First-principles data

PBEsol run on CsEu₂F₇ (Cmmm) finished: PBEsol gap of the bands other than f, at the valence in the Hubbard-I limit = 6.6 eV